| Crystal | Case | Functional | Remark | Ionization energy [eV] |
|---|---|---|---|---|
| Te2As2S | 2D form, two layers, parallel, Te over S | HSE06+D3 | - | 5.07 |
| CaMgSbI | 2D form, two layers, parallel, I over Ca | r2SCAN meta-GGA | - | 5.43 |
| Ga2TeSe | 2D form | HSEsol | doubtful | 5.61 |
| Sb2SSe2 | 2D form, two layers, parallel, Se over Se | r2SCAN+D4 | - | 5.44 |
| Ca2In2S5 | sheet, two layers, parallel, S over In | r2SCAN+D3(BJ) | - | 5.89 |
| CrSCl | sheet, two layers, parallel, Cl over Cl | HSE06 hybrid DFT | doubtful | 7.88 |
| Mg2Ga2S5 | 2D form, two layers, parallel, S over a deeper S | r2SCAN+D4 | - | 5.74 |
| SrH2S2 | 2D form, two layers, turned 180°, H over S | HSE12s | - | 6.01 |
| WSTe | sheet, two layers, turned 180°, S over W | r2SCAN+D3(BJ) | doubtful | 3.10 |
| Po2Bi2S | 2D form, two layers, parallel, Po over S | rev-vdW-DF2 | - | 4.99 |
| LaFI2 | sheet, two layers, parallel, I over La | r2SCAN meta-GGA | - | 6.78 |
| HfSSe | sheet, two layers, parallel, Se over Hf | PBE0@PBE | doubtful | 6.56 |
| GeP | 2D form, two layers, parallel, P over P | HLE17 | - | 6.77 |
| SnZnS2 | 2D form | r2SCAN+rVV10 | doubtful | 4.27 |
| GaTeSiAs | sheet | HSE06+D3 | doubtful | 5.85 |
| PbAt2 | 2D form, two layers, parallel, At over Pb | rVV10 | - | 5.86 |
| VSe2H | 2D form, two layers, turned 180°, Se over Se | HSE06+D3 | - | 6.06 |
| GaAlSeS | 2D form, two layers, parallel, Se over S | HISS | doubtful | 5.71 |
| Pb2Bi2S5 | 2D form, two layers, turned 180°, S over S | sX-LDA | doubtful: the run may have ended in a false, metastable or unconverged electronic or spin state | 6.59 |
| BSe | 2D form, two layers, turned 180°, Se over B | rVV10 | - | 5.53 |
| InGaSe2 | 2D form, two layers, turned 180°, Se over Se | DFT-LDA | doubtful | 5.70 |
| SiS2 | sheet, two layers, turned 180°, S over S | DFT-LDA | - | 6.59 |
| MgSnSi2O6 | 2D form | MS1 | doubtful | 4.60 |
| Sb2S2Te | 2D form, two layers, parallel, S over Sb | rev-vdW-DF2 | - | 5.98 |